Relaxed structures from a DFT study of the reaction Si-O + H2 → Si-H + H-O of one molecule with one Si-O bond in amorphous ZrSiO4

They can include metastable forms, forms that only their symmetry keeps from distorting, and reference structures, such as a clean host or a free molecule. Many lattices were held, and may come from another functional. Learned potentials proposed many of the starting structures, and made any amorphous part.

A cell of the film after the reaction (2 H, 72 O, 18 Si and 18 Zr atoms), relaxed in r2SCAN+rVV10:
110
Lattice="11.0825 0.2648 -0.0684 0.2659 10.9718 -0.0419 -0.0773 -0.031 11.6373" pbc="T T T"
Zr 11.21 11.111 -0.096
Zr 0.47 3.295 0.171
O 0.646 7.993 0.471
O 4.433 3.553 0.761
O 1.256 5.187 0.836
Si 6.303 6.367 0.832
O 9.763 3.999 0.873
O 7.731 5.711 1.101
O 6.24 8.041 1.056
O 2.178 9.945 1.181
O 9.678 10.768 1.189
O 4.208 0.482 1.323
O 0.52 1.425 1.363
O 7.314 3.089 1.483
Zr 5.634 2.001 1.572
Si 8.371 4.294 1.632
Zr 3.149 4.866 1.583
O 2.888 7.306 1.61
Si 1.692 8.419 1.618
O 5.159 5.9 1.926
O 2.005 3.211 2.146
Si 3.373 10.664 2.069
O 6.934 0.328 2.519
Si 8.824 11.126 2.465
Si 1.325 1.871 2.728
H 11.011 5.568 2.833
O 0.937 8.696 3.006
O 3.747 9.35 3.007
O 2.358 0.674 3.205
O 8.695 4.691 3.196
Zr 4.435 7.413 3.17
O 9.153 1.449 3.283
O 5.041 2.669 3.332
O 3.143 5.673 3.598
O 8.931 9.877 3.561
Si 9.847 5.723 3.694
O 9.525 7.316 3.774
O 0.382 1.989 4.026
O 6.202 8.144 4.028
O 5.125 10.959 4.152
Zr 10.672 8.823 4.316
Zr 6.975 10.124 4.392
Si 10.147 1.525 4.54
O 1.318 4.227 4.53
Si 2.049 5.609 4.83
O 1.098 6.932 5.045
Zr 4.965 1.8 5.079
H 0.661 3.88 5.143
O 3.842 7.758 5.097
Zr 3.649 9.813 5.135
O 10.813 10.989 5.066
O 10.068 5.314 5.281
O 6.898 0.991 5.446
O 9.547 2.288 5.804
O 3.203 2.846 5.925
O 5.361 5.582 5.863
O 1.84 9.419 5.941
Zr 6.016 7.377 6.073
O 7.85 9.304 6.06
O 5.333 9.406 6.246
O 7.815 4.392 6.324
O 2.661 5.555 6.356
O 8.291 6.928 6.444
O 3.698 0.531 6.461
Si 8.99 5.426 6.458
O 10.423 8.674 6.459
Zr 7.765 2.471 6.734
O 5.727 2.912 6.658
Si 8.871 8.43 6.902
Zr 4.29 4.351 6.972
Zr 1.893 7.527 6.989
Si 2.821 1.747 7.131
Zr 0.386 10.61 7.136
O 1.303 1.218 7.266
O 9.755 5.357 7.876
O 3.609 7.642 7.908
O 6.081 7.609 8.044
O 9.718 0.565 8.255
Zr 5.324 9.557 8.275
O 3.448 2.537 8.399
O 1.234 9.118 8.354
O 8.721 8.655 8.464
O 8.469 2.772 8.579
O 1.007 6.372 8.555
O 6.465 11.083 8.833
O 4.519 4.881 8.872
O 3.586 10.197 8.876
Si 10.713 5.92 8.988
Si 9.202 1.608 9.419
Si 2.314 9.478 9.556
Zr 4.439 6.792 9.696
O 10.135 7.117 9.987
Si 9.275 8.532 9.982
O 0.167 4.649 10.18
Zr 3.917 3.353 10.331
O 2.671 8.034 10.304
O 5.373 8.645 10.254
Si 6.489 0.701 10.355
O 8.061 1.049 10.432
O 10.175 9.776 10.354
O 1.614 10.594 10.433
O 10.431 1.903 10.483
O 5.508 1.921 10.793
O 2.169 2.869 10.894
O 7.982 8.345 10.921
O 3.191 5.529 10.97
O 5.815 6.061 10.954
Zr 1.319 6.484 10.967
Si 6.536 8.913 11.365
O 6.586 10.525 11.485

A cell of the film with the gas or its products, at a minimum along the reaction's path (2 H, 72 O, 18 Si and 18 Zr atoms), relaxed in r2SCAN+rVV10:
110
Lattice="11.0825 0.2648 -0.0684 0.2659 10.9718 -0.0419 -0.0773 -0.031 11.6373" pbc="T T T"
O 0.743 8.244 0.327
O 4.688 3.505 0.697
O 9.782 4.104 0.668
O 1.24 5.15 0.842
Si 6.364 6.316 0.89
O 6.334 7.997 1.089
O 2.262 10.113 1.103
O 9.878 10.725 1.235
O 0.647 1.607 1.305
O 7.761 5.707 1.346
O 4.339 0.519 1.398
Zr 3.213 4.66 1.438
O 2.89 7.433 1.433
Si 1.752 8.585 1.537
Zr 5.828 2.003 1.61
O 7.512 3.072 1.588
Si 8.538 4.308 1.683
O 5.135 5.888 1.902
Si 3.449 10.732 2.088
O 7.051 0.262 2.505
O 2.374 3.174 2.463
Si 8.953 11.065 2.486
Si 1.4 1.937 2.75
O 0.964 8.829 2.899
O 3.748 9.356 2.959
Zr 4.344 7.377 3.086
O 2.358 0.654 3.238
O 9.244 1.429 3.24
O 9.117 4.572 3.191
O 5.194 2.629 3.356
O 3.015 5.702 3.357
O 8.977 9.822 3.623
O 0.56 4.858 3.71
O 9.849 7.169 3.66
O 0.425 2.126 4.021
Si 10.106 5.591 3.954
O 6.067 8.173 4.175
O 5.155 10.888 4.235
Zr 10.793 8.822 4.296
Si 1.794 5.589 4.442
Zr 6.994 10.143 4.4
Si 10.182 1.647 4.529
O 1.083 7.009 4.926
O 3.665 7.649 5.011
Zr 4.923 1.815 5.106
Zr 3.544 9.816 5.107
O 10.86 11.125 5.055
O 6.88 1.009 5.45
O 9.992 5.392 5.569
O 9.423 2.418 5.705
O 5.203 5.422 5.659
O 1.676 9.32 5.678
O 3.121 2.829 5.877
O 2.373 5.245 5.918
Zr 5.637 7.254 6.087
O 3.597 0.524 6.397
O 7.666 4.498 6.449
O 8.119 7.054 6.392
O 10.097 8.918 6.363
O 7.382 9.427 6.391
O 4.774 9.14 6.535
Si 8.811 5.563 6.627
Zr 7.7 2.547 6.726
O 5.615 2.923 6.681
Zr 2.056 7.317 6.734
Si 8.626 8.54 6.931
Zr 4.093 4.422 6.958
Si 2.718 1.74 7.073
Zr 0.366 10.498 7.066
O 1.231 1.149 7.236
O 3.719 6.576 7.621
O 0.767 6.357 7.918
O 9.412 5.562 8.136
O 6.019 7.458 8.089
O 1.527 9.01 8.087
O 9.727 0.502 8.184
Zr 5.69 9.5 8.315
O 3.282 2.527 8.381
O 8.534 2.733 8.539
O 8.631 8.622 8.539
Si 10.747 6.055 8.846
O 6.417 0.18 8.881
O 3.868 9.99 8.884
O 4.725 4.609 8.967
Si 9.307 1.573 9.344
Si 2.479 9.352 9.387
Zr 4.635 6.608 9.644
O 10.438 7.294 9.921
O 0.392 4.807 9.985
O 2.801 7.857 10.029
Si 9.381 8.572 9.99
H 3.676 0.82 10.288
O 10.613 1.897 10.332
Zr 4.079 3.156 10.305
O 5.598 8.541 10.251
O 10.175 9.907 10.28
O 1.671 10.418 10.251
Si 6.715 0.673 10.391
O 8.267 1.08 10.497
H 3.11 1.073 10.711
O 5.737 1.879 10.835
O 3.286 5.542 10.994
O 5.974 5.973 10.994
O 8.195 8.26 11.041
Zr 1.443 6.5 11.092
O 2.316 3.082 11.195
Si 6.711 8.829 11.399
Zr 0.337 3.295 11.545
O 6.784 10.45 11.465
Zr 0.207 10.752 11.578

A cell of the film with the gas or its products, at a minimum along the reaction's path (2 H, 72 O, 18 Si and 18 Zr atoms), relaxed in r2SCAN+rVV10:
110
Lattice="11.0825 0.2648 -0.0684 0.2659 10.9718 -0.0419 -0.0773 -0.031 11.6373" pbc="T T T"
O 0.726 8.283 0.336
O 4.7 3.497 0.696
O 9.783 4.106 0.655
O 1.223 5.154 0.849
Si 6.357 6.306 0.868
O 6.327 7.985 1.075
O 2.276 10.133 1.081
O 9.872 10.738 1.229
O 0.646 1.614 1.299
O 7.758 5.703 1.324
O 4.353 0.528 1.396
Zr 3.21 4.646 1.413
O 2.866 7.452 1.433
Si 1.748 8.619 1.537
Zr 5.836 2.021 1.631
O 7.521 3.075 1.597
Si 8.544 4.314 1.674
O 5.13 5.881 1.883
Si 3.456 10.742 2.079
O 7.051 0.274 2.505
O 2.378 3.172 2.468
Si 8.952 11.074 2.484
Si 1.4 1.939 2.743
O 0.97 8.884 2.901
O 3.757 9.361 2.939
Zr 4.345 7.377 3.063
O 2.36 0.654 3.231
O 9.243 1.436 3.242
O 9.12 4.585 3.181
O 3.019 5.703 3.332
O 5.187 2.636 3.378
O 9.857 7.177 3.643
O 8.976 9.829 3.616
O 0.562 4.858 3.702
Si 10.111 5.6 3.945
O 0.429 2.126 4.019
O 6.075 8.182 4.154
O 5.152 10.896 4.223
Zr 10.793 8.831 4.287
Si 1.801 5.595 4.419
Zr 6.988 10.147 4.389
Si 10.186 1.649 4.528
O 1.09 7.016 4.9
O 3.673 7.652 4.99
Zr 4.917 1.812 5.125
Zr 3.536 9.811 5.082
O 10.859 11.125 5.051
O 6.869 1.014 5.456
O 9.994 5.404 5.559
O 9.429 2.418 5.706
O 5.217 5.439 5.657
O 1.676 9.318 5.677
O 2.389 5.253 5.891
O 3.116 2.829 5.97
Zr 5.656 7.279 6.075
O 10.092 8.916 6.345
O 3.591 0.508 6.375
O 7.673 4.497 6.442
O 8.114 7.052 6.382
O 7.38 9.422 6.372
O 4.779 9.147 6.511
Si 8.815 5.565 6.622
Zr 7.705 2.549 6.724
O 5.618 2.934 6.689
Zr 2.051 7.315 6.718
Zr 4.108 4.448 6.941
Si 8.623 8.539 6.917
Si 2.728 1.691 7.121
Zr 0.349 10.49 7.065
O 1.231 1.123 7.255
O 3.711 6.585 7.62
O 0.76 6.344 7.885
O 9.414 5.569 8.133
O 6.009 7.474 8.081
O 1.486 8.99 8.08
O 9.71 0.507 8.177
Zr 5.657 9.507 8.314
O 3.311 2.348 8.483
O 8.529 2.742 8.54
O 8.641 8.618 8.521
Si 10.755 6.059 8.837
O 3.828 9.986 8.85
O 6.416 0.163 8.888
O 4.656 4.591 8.973
Si 9.302 1.579 9.34
Si 2.446 9.348 9.368
Zr 4.598 6.606 9.65
O 10.451 7.303 9.911
O 0.4 4.816 9.979
O 2.772 7.864 10.022
Si 9.375 8.568 9.977
O 5.565 8.545 10.25
O 1.644 10.425 10.223
O 10.612 1.905 10.322
Zr 4.082 3.093 10.3
O 10.152 9.909 10.28
Si 6.722 0.655 10.398
H 3.234 0.867 10.365
O 8.268 1.082 10.496
O 5.748 1.86 10.853
H 3.628 0.847 11.005
O 3.275 5.598 11.026
O 5.968 5.968 10.97
O 8.179 8.233 11.011
Zr 1.427 6.522 11.12
O 2.331 3.123 11.219
Si 6.702 8.813 11.383
Zr 0.339 3.3 11.536
O 6.798 10.429 11.465
Zr 0.196 10.754 11.568

A cell of the film after the reaction (2 H, 72 O, 18 Si and 18 Zr atoms), relaxed in r2SCAN+rVV10:
110
Lattice="11.0825 0.2648 -0.0684 0.2659 10.9718 -0.0419 -0.0773 -0.031 11.6373" pbc="T T T"
Zr 0.338 10.779 -0.021
O 0.789 8.115 0.341
O 9.784 4.047 0.736
O 4.628 3.533 0.758
O 1.297 5.105 0.81
Si 6.393 6.331 0.941
O 6.326 8.015 1.126
O 2.243 10.047 1.152
O 9.904 10.727 1.28
O 4.298 0.545 1.442
O 0.652 1.579 1.357
O 7.807 5.736 1.361
Zr 3.208 4.697 1.532
O 2.967 7.378 1.451
O 7.45 3.115 1.648
Si 1.781 8.488 1.553
Zr 5.755 2.048 1.675
Si 8.533 4.31 1.726
O 5.189 5.876 1.973
Si 3.423 10.718 2.111
O 2.371 3.173 2.503
Si 8.966 11.076 2.527
O 7.056 0.272 2.563
Si 1.398 1.933 2.795
O 1.008 8.714 2.93
O 3.788 9.35 2.97
Zr 4.392 7.373 3.118
O 9.106 4.603 3.233
O 2.326 0.622 3.278
O 9.261 1.441 3.281
O 3.023 5.719 3.415
O 5.159 2.612 3.465
O 0.56 4.912 3.704
O 9.846 7.211 3.725
O 8.995 9.857 3.693
Si 10.105 5.626 3.978
O 0.428 2.162 4.063
O 6.095 8.197 4.187
O 5.114 10.913 4.337
Zr 10.82 8.858 4.352
Zr 6.987 10.187 4.45
Si 1.785 5.612 4.485
Si 10.189 1.675 4.577
O 1.069 7.014 5.005
O 3.668 7.667 5.033
Zr 3.528 9.751 5.098
O 10.903 11.172 5.129
Zr 4.878 1.82 5.229
O 6.853 1.021 5.532
O 10.013 5.394 5.592
O 5.177 5.464 5.597
O 9.41 2.439 5.742
O 1.663 9.319 5.737
O 2.352 5.227 5.946
O 3.174 2.708 6.112
Zr 5.683 7.238 6.071
O 7.653 4.524 6.443
O 8.152 7.077 6.404
O 10.147 8.914 6.431
O 7.427 9.447 6.44
O 4.858 9.158 6.527
O 3.437 0.397 6.582
Si 8.813 5.571 6.627
Zr 7.694 2.575 6.777
O 5.611 2.944 6.777
Zr 2.021 7.307 6.812
Zr 4.074 4.478 7.017
Si 8.67 8.552 6.971
Zr 0.417 10.573 7.154
H 3.851 10.821 7.357
O 1.214 1.225 7.523
Si 2.68 1.957 7.561
O 3.714 6.603 7.643
O 9.395 5.556 8.141
O 0.8 6.346 8.069
O 6.071 7.379 8.087
O 9.683 0.465 8.23
O 1.546 9.02 8.154
Zr 5.832 9.423 8.313
O 2.76 3.414 8.412
H 3.567 1.342 8.641
O 8.547 2.729 8.578
O 8.599 8.644 8.589
O 3.937 9.9 8.82
O 6.372 0.184 8.897
O 4.919 4.657 8.946
Si 10.701 6.026 8.901
Si 9.254 1.532 9.397
Si 2.547 9.334 9.431
Zr 4.716 6.589 9.634
O 0.303 4.763 10.045
O 10.379 7.272 9.96
Si 9.382 8.59 10.037
O 2.86 7.83 10.075
O 5.664 8.522 10.246
Zr 3.982 3.302 10.299
O 10.231 9.897 10.318
O 1.777 10.413 10.318
Si 6.594 0.71 10.412
O 10.562 1.828 10.402
O 8.16 1.095 10.524
O 5.565 1.886 10.817
O 3.298 5.403 10.916
Zr 1.463 6.433 11.014
O 2.267 2.868 11.14
O 5.972 5.976 11.06
O 8.208 8.344 11.116
Si 6.704 8.869 11.447
O 6.689 10.488 11.504
Zr 0.336 3.241 11.571

A cell of the film with the gas or its products, at a minimum along the reaction's path (2 H, 72 O, 18 Si and 18 Zr atoms), relaxed in r2SCAN+rVV10:
110
Lattice="11.0825 0.2648 -0.0684 0.2659 10.9718 -0.0419 -0.0773 -0.031 11.6373" pbc="T T T"
Zr 0.285 10.798 -0.019
H 4.122 9.127 0.134
H 4.296 9.846 0.064
O 0.714 8.189 0.34
O 9.75 4.088 0.697
O 4.653 3.513 0.762
O 1.248 5.113 0.859
Si 6.327 6.294 0.919
O 6.325 7.973 1.088
O 2.095 10.131 1.235
O 9.86 10.725 1.267
O 0.612 1.637 1.377
O 7.72 5.68 1.376
O 2.868 7.44 1.432
O 4.201 0.591 1.474
Zr 3.193 4.656 1.517
O 7.466 3.047 1.605
Si 1.682 8.546 1.573
Zr 5.764 1.994 1.66
Si 8.499 4.28 1.707
O 5.094 5.899 1.945
Si 3.337 10.755 2.157
O 7.014 0.245 2.53
Si 8.92 11.056 2.513
O 2.35 3.183 2.552
Si 1.347 1.964 2.83
O 0.902 8.699 2.948
O 3.674 9.37 2.997
Zr 4.294 7.399 3.111
O 9.073 4.55 3.218
O 2.278 0.664 3.34
O 9.202 1.415 3.284
O 5.169 2.628 3.413
O 2.957 5.735 3.389
O 0.51 4.879 3.725
O 9.77 7.155 3.748
O 8.94 9.817 3.657
Si 10.049 5.571 3.996
O 0.357 2.16 4.088
O 6.026 8.176 4.183
O 5.112 10.882 4.267
Zr 10.733 8.807 4.356
Zr 6.955 10.141 4.435
Si 1.738 5.6 4.48
Si 10.128 1.644 4.582
O 1.017 6.998 5.003
O 3.619 7.658 5.036
O 10.823 11.129 5.113
Zr 4.882 1.801 5.156
Zr 3.5 9.821 5.156
O 6.832 0.989 5.502
O 9.952 5.33 5.606
O 5.161 5.408 5.633
O 1.634 9.318 5.727
O 9.357 2.408 5.753
O 2.338 5.234 5.939
O 3.08 2.808 5.962
Zr 5.597 7.238 6.083
O 8.121 7.039 6.427
O 10.078 8.913 6.435
O 7.362 9.405 6.429
O 3.575 0.507 6.461
O 7.617 4.491 6.522
O 4.758 9.13 6.555
O 5.579 2.918 6.71
Si 8.783 5.539 6.672
Zr 7.654 2.534 6.792
Zr 2.026 7.322 6.776
Zr 4.07 4.428 6.957
Si 8.603 8.522 6.985
Zr 0.331 10.496 7.128
Si 2.705 1.716 7.165
O 1.213 1.129 7.319
O 3.703 6.576 7.615
O 0.764 6.34 7.966
O 6.008 7.405 8.06
O 1.535 9.024 8.148
O 9.671 0.508 8.224
O 9.398 5.546 8.176
Zr 5.715 9.481 8.317
O 3.279 2.473 8.482
O 8.492 2.737 8.601
O 8.593 8.617 8.597
O 6.395 0.188 8.878
O 4.73 4.623 8.94
Si 10.731 6.042 8.882
O 3.91 9.953 8.951
Si 9.24 1.558 9.404
Si 2.505 9.345 9.445
Zr 4.663 6.592 9.624
O 10.434 7.294 9.939
O 0.372 4.793 10.022
O 2.817 7.817 10.05
Si 9.397 8.585 10.028
O 5.729 8.454 10.196
Zr 4.029 3.236 10.348
O 10.198 9.924 10.287
O 1.722 10.401 10.345
Si 6.619 0.668 10.406
O 10.553 1.868 10.393
O 8.17 1.088 10.542
O 5.574 1.821 10.846
O 3.272 5.444 10.979
O 5.925 5.916 11.032
Zr 1.449 6.468 11.097
O 8.254 8.295 11.13
O 2.278 2.955 11.187
Si 6.738 8.808 11.416
O 6.704 10.431 11.474
Zr 0.317 3.275 11.583

A cell of the film with the gas or its products, at a minimum along the reaction's path (2 H, 72 O, 18 Si and 18 Zr atoms), relaxed in r2SCAN+rVV10:
110
Lattice="11.0825 0.2648 -0.0684 0.2659 10.9718 -0.0419 -0.0773 -0.031 11.6373" pbc="T T T"
Zr 11.337 10.992 -0.071
O 0.707 8.212 0.398
O 9.759 4.049 0.72
O 4.673 3.444 0.762
O 1.203 5.095 0.912
Si 6.335 6.255 0.933
O 6.303 7.934 1.14
O 2.25 10.071 1.147
O 9.852 10.682 1.296
O 0.622 1.557 1.367
O 7.737 5.652 1.386
O 4.323 0.476 1.459
Zr 3.188 4.592 1.482
O 2.854 7.392 1.494
Si 1.728 8.553 1.599
Zr 5.81 1.966 1.695
O 7.495 3.023 1.661
Si 8.52 4.261 1.738
O 5.11 5.827 1.948
Si 3.43 10.686 2.142
O 2.356 3.116 2.533
Si 8.929 11.019 2.549
O 7.028 0.218 2.569
Si 1.377 1.883 2.81
O 0.951 8.814 2.964
O 3.736 9.306 3.002
Zr 4.324 7.323 3.127
O 9.096 4.532 3.244
O 2.335 0.596 3.297
O 9.22 1.382 3.306
O 5.165 2.583 3.442
O 2.997 5.649 3.4
O 9.833 7.124 3.71
O 8.953 9.775 3.682
O 0.539 4.806 3.764
Si 10.088 5.547 4.008
O 0.405 2.071 4.085
O 6.056 8.126 4.216
O 5.131 10.842 4.284
Zr 10.771 8.778 4.351
Si 1.777 5.542 4.484
Zr 6.965 10.089 4.455
Si 10.162 1.594 4.593
O 1.066 6.961 4.966
O 3.652 7.602 5.055
Zr 3.516 9.76 5.146
O 10.838 11.07 5.113
Zr 4.898 1.756 5.187
O 6.847 0.957 5.524
O 9.972 5.347 5.623
O 5.194 5.385 5.716
O 1.656 9.265 5.744
O 9.406 2.36 5.773
O 3.095 2.776 6.018
O 2.363 5.198 5.958
Zr 5.634 7.225 6.136
O 3.569 0.458 6.44
O 8.094 6.996 6.447
O 10.076 8.859 6.411
O 7.365 9.368 6.438
O 7.65 4.44 6.505
O 4.771 9.101 6.566
Si 8.792 5.508 6.684
Zr 7.682 2.492 6.792
O 5.595 2.879 6.753
Zr 2.026 7.261 6.784
Zr 4.087 4.393 7.001
Si 8.605 8.483 6.982
Zr 0.329 10.438 7.128
Si 2.704 1.647 7.177
O 1.209 1.074 7.316
O 3.691 6.536 7.678
O 0.741 6.287 7.957
O 5.989 7.42 8.143
O 1.457 8.933 8.148
O 9.689 0.449 8.242
O 9.391 5.509 8.195
Zr 5.641 9.452 8.373
O 3.284 2.326 8.531
O 8.505 2.683 8.608
O 8.62 8.563 8.587
Si 10.73 6 8.902
O 3.805 9.917 8.904
O 6.654 11.086 8.909
O 4.645 4.545 9.029
Si 9.279 1.519 9.407
Si 2.423 9.288 9.432
Zr 4.581 6.556 9.709
O 0.374 4.755 10.044
O 10.423 7.242 9.977
Si 9.353 8.512 10.043
O 2.751 7.803 10.086
O 5.545 8.492 10.311
O 10.136 9.85 10.347
O 1.628 10.367 10.291
H 3.219 0.814 10.402
O 10.588 1.844 10.391
Zr 4.058 3.056 10.363
Si 6.693 0.607 10.461
O 8.243 1.022 10.56
O 5.724 1.816 10.913
H 3.617 0.792 11.039
O 5.946 5.918 11.034
O 3.255 5.527 11.081
O 8.155 8.188 11.078
Zr 1.406 6.455 11.175
O 2.305 3.059 11.277
Si 6.676 8.765 11.448
O 6.764 10.381 11.53
Zr 0.316 3.24 11.602

A cell of the film after the reaction (2 H, 72 O, 18 Si and 18 Zr atoms), relaxed in r2SCAN+rVV10:
110
Lattice="11.0825 0.2648 -0.0684 0.2659 10.9718 -0.0419 -0.0773 -0.031 11.6373" pbc="T T T"
Zr 11.312 11.205 -0.074
O 0.848 8.013 0.284
O 9.769 4.149 0.739
O 4.63 3.364 0.808
O 1.35 4.979 0.927
Si 6.384 6.325 0.992
O 6.273 8.009 1.149
O 2.134 10.071 1.122
O 9.881 10.764 1.309
O 4.243 0.487 1.447
O 0.609 1.66 1.418
O 2.967 7.402 1.441
O 7.778 5.748 1.488
Si 1.737 8.48 1.534
Zr 5.83 1.91 1.624
O 7.476 3.087 1.621
Zr 3.31 4.598 1.625
Si 8.526 4.311 1.758
O 5.161 5.861 1.999
Si 3.342 10.698 2.112
O 7.053 0.219 2.561
O 2.424 3.127 2.625
Si 8.956 11.062 2.572
Si 1.38 1.947 2.863
O 0.934 8.659 2.904
O 3.669 9.339 2.999
Zr 4.343 7.385 3.152
O 2.262 0.59 3.298
O 9.222 1.431 3.336
O 9.128 4.551 3.268
O 5.219 2.557 3.367
O 3.01 5.736 3.478
O 8.993 9.816 3.697
O 0.571 4.911 3.785
O 9.835 7.172 3.805
Si 10.1 5.584 4.039
O 0.4 2.159 4.124
O 6.047 8.165 4.245
O 5.145 10.816 4.309
Zr 10.818 8.823 4.398
Zr 7 10.105 4.464
Si 10.173 1.644 4.62
Si 1.781 5.632 4.567
Zr 4.91 1.769 5.113
O 1.077 7.035 5.103
O 3.644 7.683 5.065
O 10.886 11.126 5.119
Zr 3.487 9.821 5.164
O 6.871 0.964 5.499
O 10.002 5.335 5.645
O 5.236 5.432 5.61
O 9.41 2.386 5.811
O 3.12 2.85 5.82
O 1.636 9.308 5.823
O 2.346 5.265 6.046
Zr 5.593 7.249 6.155
O 3.524 0.553 6.383
O 7.66 4.497 6.533
O 8.176 7.043 6.507
O 10.05 8.998 6.452
O 7.298 9.367 6.472
O 5.605 2.908 6.65
Si 8.832 5.538 6.709
O 4.613 9.11 6.706
Zr 7.661 2.537 6.774
Zr 4.12 4.405 6.931
Zr 2.121 7.366 6.896
Si 2.672 1.805 7.046
Si 8.6 8.553 7.029
O 1.181 1.222 7.218
Zr 0.342 10.548 7.179
O 3.861 6.542 7.546
O 0.729 6.528 8.042
O 9.471 5.476 8.2
O 6.082 7.45 8.158
O 9.706 0.557 8.308
O 3.236 2.625 8.33
O 1.716 9.289 8.309
Zr 5.646 9.537 8.389
O 8.351 2.717 8.637
O 8.627 8.699 8.632
O 6.474 0.151 8.871
O 4.815 4.546 8.927
Si 10.73 6.103 8.939
O 3.999 10.523 8.974
Si 9.17 1.6 9.445
Si 2.547 10.089 9.501
Zr 4.87 6.452 9.579
O 2.959 7.263 9.882
O 0.446 4.832 10.03
O 10.285 7.239 10.033
Si 9.364 8.597 10.089
O 1.297 0.155 10.227
H 2.982 8.216 10.222
O 5.519 8.547 10.288
Si 6.601 0.665 10.4
Zr 3.964 3.196 10.374
O 10.287 9.862 10.393
O 10.397 2.01 10.477
O 8.162 1.019 10.59
H 2.913 9.285 10.701
O 5.585 1.845 10.793
O 2.206 2.776 11.063
O 3.399 5.185 11.131
O 6.068 5.955 11.089
Zr 1.572 6.295 11.138
O 8.133 8.389 11.121
Si 6.615 8.865 11.458
O 6.612 10.488 11.519
Zr 0.324 3.28 11.614
